First-principles data

rhombohedral ordered Cd0.5Zn0.5S0.75Se0.25 (R3m) by SevenNet-0+D3(BJ) (machine-learned potential) => bulk modulus 63 GPa